{"compound": "K2NiBr5", "space_group": "P4/mmm", "method": "LDA", "remark": "doubtful", "largest local magnetic moment (spin contribution) [μB]": 0.000}
{"compound": "Ca2VO4", "system": "(010) film, about 14 Å thick (on the ordered crystal's own axes), with Sr for the outermost Ca", "method": "r²SCAN", "largest local magnetic moment (spin contribution) [μB]": 1.009}